Simulation summary

formula, symmetry, theory, formation energy [eV per atom]
BaMg5In2, Immm, DFT (r2SCAN), -0.25